r2SCAN+rVV10//rev-vdW-DF2 run on acac/Rh(111), 1.57 nm² cell, acac: acetylacetonate (remark: not checked against measurements; lies above a mixture of thinner and denser layers in rev-vdW-DF2; the slab's lower magnetic state isn't used) finished: average formation energy ΔE_form per adsorbed species at 3.8 adsorbates/nm², with gaseous CH4, H2O and H2 as references = 5.19 eV
rev-vdW-DF2 run on CN adlayer on the Al-terminated θ-CuAl2(001) surface, simulation cell of 1.46 nm² in the surface plane (remark: not checked against measurements; the surface itself rearranges; lies above a mixture of thinner and denser layers in rev-vdW-DF2) finished: average formation energy ΔE_form per adsorbed species at 5.5 adsorbates/nm², with gaseous CH4, NH3 and H2 as references = 2.28 eV, average formation energy ΔE_form per adsorbed species at 8.2 adsorbates/nm², with gaseous CH4, NH3 and H2 as references = 2.40 eV
r2SCAN+rVV10//rev-vdW-DF2 run on adlayer of ZrCp on Si-terminated ZrSi2(021) (axes c < a < b), simulation cell of 1.53 nm² in the surface plane (remark: not checked against measurements) finished: mean formation energy per adsorbate at 5.2 per nm², against Zr(s), CH4(g) and H2(g) = 4.63 eV
RPBE//rev-vdW-DF2 run on atomic W overlayer on the Si-terminated (112) plane of WSi2 with tetragonal crystal structure, simulation cell of 1.24 nm² in the surface plane (remark: not checked against measurements; lies above a mixture of thinner and denser layers in rev-vdW-DF2) finished: mean formation energy per adsorbate at 4.8 per nm², against W(s) = 1.08 eV
RPBE//rev-vdW-DF2 run on an adlayer of atomic H on Ru(10-15), 1.35 nm² cell finished: average formation energy per adsorbate with respect to H2 gas, 17.7 adsorbates/nm² = -0.35 eV, average formation energy per adsorbate with respect to H2 gas, 20.7 adsorbates/nm² = -0.29 eV, average formation energy per adsorbate with respect to H2 gas, 23.6 adsorbates/nm² = -0.24 eV
optB88-vdW//rev-vdW-DF2 run on adsorbate layer of CN on NiSi2(111) with Si termination, simulation cell of 1.15 nm² in the surface plane (remark: not checked against measurements) finished: average formation energy ΔE_form per adsorbed species at 0.9 adsorbates/nm², with gaseous CH4, NH3 and H2 as references = 2.41 eV, average formation energy ΔE_form per adsorbed species at 3.5 adsorbates/nm², with gaseous CH4, NH3 and H2 as references = 2.55 eV, average formation energy ΔE_form per adsorbed species at 5.2 adsorbates/nm², with gaseous CH4, NH3 and H2 as references = 2.61 eV, average formation energy ΔE_form per adsorbed species at 7.8 adsorbates/nm², with gaseous CH4, NH3 and H2 as references = 2.68 eV
rev-vdW-DF2 run on CN adlayer on the Hf/N-terminated HfN(100) surface, simulation cell of 1.03 nm² in the surface plane (remark: not checked against measurements) finished: average formation energy ΔE_form per adsorbed species at 1.0 adsorbates/nm², with gaseous CH4, NH3 and H2 as references = 1.36 eV, average formation energy ΔE_form per adsorbed species at 2.9 adsorbates/nm², with gaseous CH4, NH3 and H2 as references = 1.44 eV, average formation energy ΔE_form per adsorbed species at 3.9 adsorbates/nm², with gaseous CH4, NH3 and H2 as references = 1.47 eV, average formation energy ΔE_form per adsorbed species at 4.9 adsorbates/nm², with gaseous CH4, NH3 and H2 as references = 1.53 eV, average formation energy ΔE_form per adsorbed species at 5.8 adsorbates/nm², with gaseous CH4, NH3 and H2 as references = 1.61 eV, average formation energy ΔE_form per adsorbed species at 6.8 adsorbates/nm², with gaseous CH4, NH3 and H2 as references = 1.74 eV
RPBE//rev-vdW-DF2 run on OH adlayer on the Al/Co-terminated CoAl(110) surface, simulation cell of 0.91 nm² in the surface plane (remark: not checked against measurements; the surface itself rearranges; at best metastable in rev-vdW-DF2) finished: ΔEf per adsorbate at 15.4 nm^-2 vs. H2O(g) and H2(g), mean = -0.26 eV
r2SCAN+rVV10//rev-vdW-DF2 run on Mo(321) slab with a CH3C adsorbate layer, simulation cell of 1.11 nm² in the surface plane (remark: a forced packing, past saturation) finished: ΔEf per adsorbate at 13.5 nm^-2 vs. CH4(g) and H2(g), mean = 2.45 eV
RPBE//rev-vdW-DF2 run on CH(ads) layer on hex-MoSi2(10-11) (Si-term.), simulation cell of 1.07 nm² in the surface plane (remark: not checked against measurements; at best metastable in rev-vdW-DF2; lies above a mixture of thinner and denser layers in rev-vdW-DF2) finished: ΔEf per adsorbate at 11.2 nm^-2 vs. CH4(g) and H2(g), mean = 1.86 eV
optB88-vdW//rev-vdW-DF2 run on an adlayer of CN on Si-terminated HfSi(210) (axes b < c < a), 1.07 nm² cell (remark: not checked against measurements; at best metastable in rev-vdW-DF2; lies above a mixture of thinner and denser layers in rev-vdW-DF2) finished: average formation energy ΔE_form per adsorbed species at 8.4 adsorbates/nm², with gaseous CH4, NH3 and H2 as references = 2.39 eV
optB88-vdW//rev-vdW-DF2 run on layer of Br adatoms on the Si-terminated (10-12) surface of TaSi2, simulation cell of 1.53 nm² in the surface plane (remark: not checked against measurements) finished: average formation energy per adsorbate with respect to Br2 gas, 0.7 adsorbates/nm² = -1.90 eV, average formation energy per adsorbate with respect to Br2 gas, 2.6 adsorbates/nm² = -1.92 eV, average formation energy per adsorbate with respect to Br2 gas, 3.9 adsorbates/nm² = -1.88 eV, average formation energy per adsorbate with respect to Br2 gas, 5.2 adsorbates/nm² = -1.89 eV, average formation energy per adsorbate with respect to Br2 gas, 6.5 adsorbates/nm² = -1.81 eV
rev-vdW-DF2 run on an adlayer of atomic Ti on Si/Ti-terminated C54-TiSi2(131) (axes a < b < c), 1.11 nm² cell (remark: not checked against measurements; lies above a mixture of thinner and denser layers in rev-vdW-DF2; the program warned about an electronic state) finished: mean formation energy per adsorbate at 10.9 per nm², against Ti(s) = 0.11 eV, mean formation energy per adsorbate at 12.7 per nm², against Ti(s) = 0.10 eV
rev-vdW-DF2 run on overlayer of N(CH3)2 on Si-terminated TiSi(210) (b < c < a setting), simulation cell of 0.97 nm² in the surface plane (remark: not checked against measurements) finished: average formation energy ΔE_form per adsorbed species at 1.0 adsorbates/nm², with gaseous CH4, NH3 and H2 as references = 1.04 eV, average formation energy ΔE_form per adsorbed species at 2.1 adsorbates/nm², with gaseous CH4, NH3 and H2 as references = 1.07 eV, average formation energy ΔE_form per adsorbed species at 3.1 adsorbates/nm², with gaseous CH4, NH3 and H2 as references = 1.09 eV, average formation energy ΔE_form per adsorbed species at 4.1 adsorbates/nm², with gaseous CH4, NH3 and H2 as references = 1.14 eV, average formation energy ΔE_form per adsorbed species at 5.1 adsorbates/nm², with gaseous CH4, NH3 and H2 as references = 1.31 eV, average formation energy ΔE_form per adsorbed species at 6.2 adsorbates/nm², with gaseous CH4, NH3 and H2 as references = 1.71 eV
RPBE//rev-vdW-DF2 run on adlayer of Cp on Sc/Si-terminated ScSi(010) (axes c < a < b), simulation cell of 1.16 nm² in the surface plane (remark: not checked against measurements) finished: ΔEf per adsorbate at 0.9 nm^-2 vs. CH4(g) and H2(g), mean = 5.32 eV, ΔEf per adsorbate at 1.7 nm^-2 vs. CH4(g) and H2(g), mean = 5.34 eV, ΔEf per adsorbate at 2.6 nm^-2 vs. CH4(g) and H2(g), mean = 5.64 eV, ΔEf per adsorbate at 3.4 nm^-2 vs. CH4(g) and H2(g), mean = 5.81 eV, ΔEf per adsorbate at 4.3 nm^-2 vs. CH4(g) and H2(g), mean = 6.39 eV, ΔEf per adsorbate at 5.2 nm^-2 vs. CH4(g) and H2(g), mean = 6.78 eV
RPBE//rev-vdW-DF2 run on SiF-covered Ru/Si-terminated RuSi(110) in the CsCl structure, simulation cell of 0.97 nm² in the surface plane (remark: not checked against measurements; the surface itself rearranges; at best metastable in rev-vdW-DF2; a forced packing, past saturation) finished: average formation energy ΔE_form per adsorbed species at 15.4 adsorbates/nm², with gaseous HF, SiH4 and H2 as references = -0.32 eV
RPBE//rev-vdW-DF2 run on an adlayer of CH on Si-terminated Mo5Si3(110), 1.01 nm² cell (remark: not checked against measurements) finished: ΔEf per adsorbate at 1.0 nm^-2 vs. CH4(g) and H2(g), mean = 1.32 eV, ΔEf per adsorbate at 4.0 nm^-2 vs. CH4(g) and H2(g), mean = 1.32 eV, ΔEf per adsorbate at 6.0 nm^-2 vs. CH4(g) and H2(g), mean = 1.36 eV, ΔEf per adsorbate at 8.0 nm^-2 vs. CH4(g) and H2(g), mean = 1.54 eV
r2SCAN+rVV10//rev-vdW-DF2 run on adsorbate layer of CHC on Mo3Si(110) with Si termination, simulation cell of 1.35 nm² in the surface plane (remark: not checked against measurements) finished: ΔEf per adsorbate at 0.7 nm^-2 vs. CH4(g) and H2(g), mean = 3.18 eV, ΔEf per adsorbate at 3.0 nm^-2 vs. CH4(g) and H2(g), mean = 3.19 eV, ΔEf per adsorbate at 4.4 nm^-2 vs. CH4(g) and H2(g), mean = 3.18 eV, ΔEf per adsorbate at 5.9 nm^-2 vs. CH4(g) and H2(g), mean = 3.20 eV
optB88-vdW//rev-vdW-DF2 run on an adlayer of atomic C on Si-terminated CoSi2(111), 1.12 nm² cell (remark: not checked against measurements; the surface itself rearranges) finished: ΔEf per adsorbate at 0.9 nm^-2 vs. CH4(g) and H2(g), mean = 2.82 eV, ΔEf per adsorbate at 9.9 nm^-2 vs. CH4(g) and H2(g), mean = 2.40 eV, ΔEf per adsorbate at 13.5 nm^-2 vs. CH4(g) and H2(g), mean = 2.51 eV
r2SCAN+rVV10//rev-vdW-DF2 run on an adlayer of atomic N on Al-terminated NiAl(100), 1.0 nm² cell (remark: not checked against measurements; the surface itself rearranges) finished: average formation energy per adsorbate with respect to N2 gas, 12.1 adsorbates/nm² = -1.67 eV, average formation energy per adsorbate with respect to N2 gas, 13.1 adsorbates/nm² = -1.50 eV
optB88-vdW//rev-vdW-DF2 run on OH adlayer on the Al/Rh-terminated RhAl(110) surface, simulation cell of 1.01 nm² in the surface plane (remark: not checked against measurements) finished: ΔEf per adsorbate at 1.0 nm^-2 vs. H2O(g) and H2(g), mean = -0.76 eV, ΔEf per adsorbate at 4.0 nm^-2 vs. H2O(g) and H2(g), mean = -0.85 eV
optB88-vdW//rev-vdW-DF2 run on Mo/N-terminated β-Mo2N(001) covered with atomic iodine, simulation cell of 1.08 nm² in the surface plane (remark: not checked against measurements) finished: average formation energy per adsorbate with respect to I2 gas, 0.9 adsorbates/nm² = -2.68 eV, average formation energy per adsorbate with respect to I2 gas, 1.9 adsorbates/nm² = -2.68 eV, average formation energy per adsorbate with respect to I2 gas, 2.8 adsorbates/nm² = -2.60 eV, average formation energy per adsorbate with respect to I2 gas, 3.7 adsorbates/nm² = -2.55 eV, average formation energy per adsorbate with respect to I2 gas, 4.6 adsorbates/nm² = -2.50 eV, average formation energy per adsorbate with respect to I2 gas, 5.6 adsorbates/nm² = -2.46 eV
r2SCAN+rVV10//rev-vdW-DF2 run on an adlayer of NH2 on Co/Si-terminated CoSi(100), 1.17 nm² cell (remark: not checked against measurements; the surface itself rearranges; the slab's lower magnetic state isn't used) finished: ΔEf per adsorbate at 8.5 nm^-2 vs. NH3(g) and H2(g), mean = -0.52 eV, ΔEf per adsorbate at 10.2 nm^-2 vs. NH3(g) and H2(g), mean = -0.43 eV, ΔEf per adsorbate at 11.1 nm^-2 vs. NH3(g) and H2(g), mean = -0.33 eV
r2SCAN+rVV10//rev-vdW-DF2 run on CHC-covered Si-terminated PtSi(011) (cell axes b < a < c), simulation cell of 1.58 nm² in the surface plane (remark: not checked against measurements; the surface itself rearranges; at best metastable in rev-vdW-DF2; a forced packing, past saturation) finished: ΔEf per adsorbate at 11.4 nm^-2 vs. CH4(g) and H2(g), mean = 4.76 eV
rev-vdW-DF2 run on an adlayer of CH3CH(CH2)CH3 on Al/Ir-terminated IrAl(110), 1.02 nm² cell (remark: not checked against measurements) finished: ΔEf per adsorbate at 1.0 nm^-2 vs. CH4(g) and H2(g), mean = 2.08 eV, ΔEf per adsorbate at 2.0 nm^-2 vs. CH4(g) and H2(g), mean = 2.00 eV, ΔEf per adsorbate at 2.9 nm^-2 vs. CH4(g) and H2(g), mean = 2.00 eV, ΔEf per adsorbate at 3.9 nm^-2 vs. CH4(g) and H2(g), mean = 1.97 eV, ΔEf per adsorbate at 4.9 nm^-2 vs. CH4(g) and H2(g), mean = 2.28 eV, ΔEf per adsorbate at 5.9 nm^-2 vs. CH4(g) and H2(g), mean = 2.77 eV
r2SCAN+rVV10//rev-vdW-DF2 run on adsorbed (CH3)3CN layer on N-terminated ε-phase TaN(10-11), simulation cell of 1.96 nm² in the surface plane (remark: not checked against measurements) finished: average formation energy ΔE_form per adsorbed species at 3.6 adsorbates/nm², with gaseous CH4, NH3 and H2 as references = 0.99 eV
r2SCAN+rVV10//rev-vdW-DF2 run on OH adsorbed on Al-terminated γ-TiAl(110), simulation cell of 1.37 nm² in the surface plane (remark: not checked against measurements; the surface itself rearranges; the slab's lower magnetic state isn't used) finished: ΔEf per adsorbate at 15.3 nm^-2 vs. H2O(g) and H2(g), mean = -1.57 eV, ΔEf per adsorbate at 17.5 nm^-2 vs. H2O(g) and H2(g), mean = -1.52 eV, ΔEf per adsorbate at 18.3 nm^-2 vs. H2O(g) and H2(g), mean = -1.45 eV
optB88-vdW//rev-vdW-DF2 run on an adlayer of CHC on Al/Ru-terminated RuAl(110), 1.01 nm² cell (remark: not checked against measurements) finished: ΔEf per adsorbate at 6.9 nm^-2 vs. CH4(g) and H2(g), mean = 2.66 eV, ΔEf per adsorbate at 7.9 nm^-2 vs. CH4(g) and H2(g), mean = 2.80 eV
optB88-vdW//rev-vdW-DF2 run on Cp adlayer on Al-terminated Al3Ti(110), simulation cell of 1.87 nm² in the surface plane (remark: not checked against measurements; lies above a mixture of thinner and denser layers in rev-vdW-DF2) finished: ΔEf per adsorbate at 4.8 nm^-2 vs. CH4(g) and H2(g), mean = 5.68 eV
RPBE//rev-vdW-DF2 run on F adlayer on the Ir(111) surface, simulation cell of 1.03 nm² in the surface plane finished: average formation energy per adsorbate with respect to F2 gas, 1.0 adsorbates/nm² = -2.20 eV, average formation energy per adsorbate with respect to F2 gas, 3.9 adsorbates/nm² = -2.16 eV, average formation energy per adsorbate with respect to F2 gas, 5.8 adsorbates/nm² = -2.13 eV, average formation energy per adsorbate with respect to F2 gas, 7.8 adsorbates/nm² = -2.12 eV, average formation energy per adsorbate with respect to F2 gas, 9.7 adsorbates/nm² = -2.09 eV, average formation energy per adsorbate with respect to F2 gas, 11.6 adsorbates/nm² = -2.07 eV
RPBE//rev-vdW-DF2 run on an adlayer of NbCp on Si-terminated NbSi2(10-12), 1.53 nm² cell (remark: not checked against measurements) finished: mean formation energy per adsorbate at 0.7 per nm², against Nb(s), CH4(g) and H2(g) = 4.38 eV, mean formation energy per adsorbate at 1.3 per nm², against Nb(s), CH4(g) and H2(g) = 4.53 eV
r2SCAN+rVV10//rev-vdW-DF2 run on Cu(111) slab with a SiH adsorbate layer, simulation cell of 0.9 nm² in the surface plane finished: ΔEf per adsorbate at 1.1 nm^-2 vs. SiH4(g) and H2(g), mean = -0.20 eV, ΔEf per adsorbate at 4.4 nm^-2 vs. SiH4(g) and H2(g), mean = -0.61 eV, ΔEf per adsorbate at 6.7 nm^-2 vs. SiH4(g) and H2(g), mean = -0.61 eV, ΔEf per adsorbate at 8.9 nm^-2 vs. SiH4(g) and H2(g), mean = -0.55 eV, ΔEf per adsorbate at 11.1 nm^-2 vs. SiH4(g) and H2(g), mean = -0.47 eV, ΔEf per adsorbate at 13.3 nm^-2 vs. SiH4(g) and H2(g), mean = -0.33 eV